Crystal & Symmetry & System & Method & Remark & Result \\
\hline
nickel trifluoride (NiF$_{3}$) & - & (11-20) film, ≈10-Å-thick layer & DFT-r2SCAN & - & ionization potential 8.79 eV \\
YNpH4 & P4/mmm & - & DFT-r2SCAN & doubtful: the cells may be in different spin or electronic states, so their differences needn't come from the stated change & volume 11.9 Å³ per atom \\